Simulation summary

## Ba2CaH6P4O16 [P21/c, No. 14], (011) surface, H (out of BaHO2) termination above BaO2 (out of BaHO2) and HO, from the bulk band edges
DFT-r2SCAN results
ionisation energy: 6.68 eV

## PTeS3 [P21/c, No. 14]
r2SCAN+rVV10 results
volume: 26.5 Å3/atom

## ordered Hf0.5Zr0.5O2 [Pc, No. 7], Sr-for-Hf substitution, an ordered alloy
PBE0 results
remark: the host may rearrange around Sr_Hf(+1)
charge-state transition level (0/1+) referenced to the VBM: 1.08 eV

## CrCuS2 [R3m, No. 160], (11-20) surface, CrCuS2 termination above CrCuS2
DFT-r2SCAN results
E_surf: 0.76 J/m^2

## Al3CuP2Se2 [P-4m2, No. 115], vacant Cu site, in the growth that favours it most
r2SCAN with HSE06 band edges results
E_form at the VBM (q = 0): 0.85 eV
E_form at the VBM (q = -1): 1.03 eV

## Sn2AlNb5 [I4/mcm, No. 140], (100) surface, Nb termination above Sn
DFT-r2SCAN results
workfunction: 4.34 eV

## SnCdAg2Te4 [I-42m, No. 121]
r2SCAN+rVV10 results
D(E_F) with spin-orbit interaction: 0.007 per eV per atom

## CaLaZn3 [Cmcm], (110) surface, ending in La over Ca
DFT-r2SCAN results
tensile surface stress τ averaged over in-plane directions: 0.5 N/m

## Hf3Cu4Si4 [Immm], (100) surface, ending in Hf3Cu4Si4 over Hf3Cu4Si4
DFT-r2SCAN results
E_surf: 1.97 J/m^2

## beta-GaAgO2, (110) surface, Ag termination above Ag and O, from the bulk band edges
DFT-r2SCAN results
ionisation energy: 5.63 eV

## Y2SrO4 [Cmcm, No. 63], vacant Y site
r2SCAN with HSE06 band edges results
unpaired electron number in the q = +3 state: 0.00
unpaired electron number in the q = +2 state: 1
unpaired electron number in the q = 0 state: 1
unpaired electron number in the q = -1 state: 0.00
unpaired electron number in the q = -2 state: 1
unpaired electron number in the q = -3 state: 0.00

## V2YLaO8 [I-4m2, No. 119], (100) surface, 2 O termination above LaYV2O4, from the bulk band edges
DFT-r2SCAN results
ionisation energy: 7.75 eV

## SnMgCu2Te4 [I-4, No. 82], (103) surface, Cu termination above Te and Mg, from the bulk band edges
r2SCAN+rVV10 results
electron affinity (EA): 4.95 eV

## Mo4Nd2TlLiO16 [C2/c, No. 15], Nd on the Li site
r2SCAN with HSE06 band edges results
remark: further charges may be stable
number of unpaired spins in the +2 charge state (4f electrons not counted): 0.00
number of unpaired spins in the +1 charge state (4f electrons not counted): 1
number of unpaired spins in the 0 charge state (4f electrons not counted): 0.00

## half-Heusler SnCoTa, vacant Sn site, in the growth that favours it most
r2SCAN with HSE06 band edges results
formation energy ΔE_f with the Fermi level at the center of the bandgap: 5.04 eV

## Zn0.5Fe0.5Cr2O4 [Fd-3m, No. 227], random substitutional alloy
r2SCAN+U results
avg. NN spacing (Zn–O): 1.97 angstrom
avg. NN spacing (Fe–O): 2.00 angstrom

## wurtzite InSb [P63mc], In on Sb's site
r2SCAN+rVV10 with HSE06 band edges results
unpaired electron number in the q = 0 state: 0.00
unpaired electron number in the q = -1 state: 1
unpaired electron number in the q = -2 state: 0.00

## Mg3Si6P8 [P4332, No. 212], Ge-for-P substitution, site 8c at 0.35 0.35 0.35
r2SCAN with HSE06 band edges results
zero-phonon line for electron capture in charge state 0: 2.01 eV
d_FC (electron capture, initial charge state 0): 0.40 eV
mean phonon energy of the q → q − 1 electron-capture transition with q = 0: 33 meV
lower limit of the Huang-Rhys parameter for electron capture at q = 0: 12.0
classical barrier for nonradiative electron capture in the 0 charge state: 1.64 eV
peak photon energy emitted if electron capture by the 0 charge state is radiative: 1.61 eV

## ordered Hg0.5Cd0.5Te [Pmn21, No. 31], Te interstitial, in the growth that favours it most
r2SCAN+rVV10 with HSE06 band edges results
remark: further charges may be stable
E_form at the VBM (q = +2): 1.00 eV
E_form at the VBM (q = +1): 1.20 eV
E_form at the VBM (q = 0): 1.38 eV

## X1-Lu2SiO5, H interstitial defect, in the growth that favours it most
r2SCAN with HSE06 band edges results
formation energy ΔE_f with the Fermi level at the center of the bandgap: 1.29 eV

## Hf(SO4)2·4H2O [Fddd, No. 70]
r2SCAN+rVV10 results
electron affinity E_EA of the free-standing monolayer: 2.13 eV
layer thickness between outermost atomic planes: 4.78 angstrom
interlayer distance in the bulk crystal: 6.44 angstrom
shortest interlayer contact: 1.66 angstrom

## BeZn3Te4 [P-43m, No. 215], Al-for-Be substitution
DFT-HSE06 results
charge-state transition level (1-/1+) referenced to the VBM: 2.31 eV
charge-state transition level (1-/1+) under the CBM: 0.47 eV

## InAgTeSe [I212121, No. 24], (110) surface, AgInSe2 termination above AgInTe2, from the bulk band edges
r2SCAN+rVV10 results
ionisation energy: 5.46 eV

## Ca4Sb2S [I-42d, No. 122], (110) surface, Ca (out of CaSb) termination above Ca, Sb (out of CaSb) and S
r2SCAN+rVV10 results
outward relaxation of surface Ca atoms relative to the slab center: -0.97 angstrom

## baddeleyite (ZrO2), F interstitial defect neighboring a Ti-for-Zr substitution
DFT-HSE06 results
remark: Ti_Zr–F_i can rearrange into a lower defect
charge-state transition level (2-/1-) referenced to the VBM: 3.88 eV
charge-state transition level (2-/1-) under the CBM: 1.33 eV

## Co3BaO6 [C2/m, No. 12], (10-1) surface, 3 O termination above BaCo3, from the bulk band edges
r2SCAN+U results
ionisation energy: 5.49 eV

## In2TeS2 [I41md], In and Te on each other's sites, charge: 0
r2SCAN+rVV10 results
remark: ends as another defect, in which an exchanged atom lies far from the site that it was given
swap energy ΔE_swap for two nearby atoms: 4.00 eV

## Ca8SrSb6 [R-3, No. 148], (11-23) surface, 3 Ca termination above 3 Sb, from the bulk band edges
r2SCAN+rVV10 results
electron affinity (EA): 1.93 eV

## ordered Cd0.25Zn0.75Te [P-43m, No. 215], vacant Cd site
r2SCAN+rVV10 with HSE06 band edges results
unpaired electron number in the q = 0 state: 0.00
unpaired electron number in the q = -1 state: 1
unpaired electron number in the q = -2 state: 0.00

## Bi2AsS2 [C2/m, No. 12], (100) surface, S termination above Bi and As, from the bulk band edges
r2SCAN+rVV10 results
ionisation energy: 5.18 eV

## Bi2O6S [C2/c, No. 15], vacant O site, site 8f at 0.25 0.47 0.62, in the growth that favours it most
r2SCAN with HSE06 band edges results
remark: further charges may be stable
E_form at the VBM (q = +2): -2.84 eV
E_form at the VBM (q = +1): -0.26 eV
E_form at the VBM (q = 0): 2.09 eV

## AlCaSiO4F [C2/c, No. 15], vacant Si site
r2SCAN with HSE06 band edges results
remark: further charges may be stable
charge-state transition level (2-/0) referenced to the VBM: 2.85 eV
charge-state transition level (2-/0) under the CBM: 4.42 eV
charge-state transition level (3-/2-) referenced to the VBM: 3.57 eV
charge-state transition level (3-/2-) under the CBM: 3.70 eV
charge-state transition level (4-/3-) referenced to the VBM: 4.29 eV
charge-state transition level (4-/3-) under the CBM: 2.98 eV